Computed values

- amorphous In2O3, O atom (bonded to 4 In; 3.57 Å from the defect) at an O vacancy holding one H (charge +1; as H on metal; the missing O was bonded to 4 In; nearest metals In at 2.0 Å, In at 2.3 Å, In at 2.4 Å, In at 2.8 Å and In at 4.0 Å): HSE06 on r²SCAN geometries (remark: such values missed their lab check; a learned potential made the glass) ¹⁷O NMR quadrupolar coupling parameter C_Q -2.85 MHz
- amorphous In-Ga oxide (In:Ga = 1:2), O atom (bonded to 2 In and 1 Ga; 3.94 Å from the defect) at interstitial H (charge -1; as a hydroxyl; nearest metals Ga at 2.4 Å, Ga at 2.6 Å, In at 2.7 Å, Ga at 2.9 Å and In at 2.9 Å): LAK on r²SCAN geometries (remark: such values missed their lab check; a learned potential made the glass; metals trap two of the electrons, and in HSE06 such forms are almost never as stable as charge +1; includes a lasting rearrangement of the glass) ¹⁷O NMR quadrupolar coupling parameter C_Q 4.91 MHz
- In-Ga-Zn oxide (amorphous, 1:2:1 metal atomic ratio), O atom (neighbours Ga at 1.82 Å (which has 4 O), Ga at 1.86 Å (4 O), In at 2.42 Å (5 O); 2.65 Å from the defect) at an O vacancy holding one H (charge -1; as H on metal; the missing O was bonded to 2 In, 1 Ga and 1 Zn; nearest metals Zn at 1.9 Å, In at 2.3 Å, In at 2.3 Å, Ga at 2.5 Å and In at 3.4 Å): HSE06 on r²SCAN geometries (remark: such values missed their lab check; a learned potential made the glass; it may ionize in a larger cell; metals trap two of the electrons, and in HSE06 such forms are almost never as stable as charge +1) ¹⁷O NMR quadrupolar coupling parameter C_Q 5.71 MHz, EFG asymmetry parameter η 0.52
- amorphous Ga-Zn oxide (Ga:Zn = 1:2), O atom (bonded to 1 Ga and 2 Zn; 3.56 Å from the defect) at an O vacancy holding two H (charge +2; as one H on metal and a hydroxyl; the missing O was bonded to 1 Ga and 3 Zn; nearest metals Zn at 1.7 Å, Zn at 2.0 Å, Zn at 2.9 Å, Ga at 3.0 Å and Zn at 3.1 Å): r²SCAN (remark: such values missed their lab check; a learned potential made the glass; includes a lasting rearrangement of the glass) ¹⁷O NMR quadrupolar coupling parameter C_Q 3.75 MHz, EFG asymmetry parameter η 0.63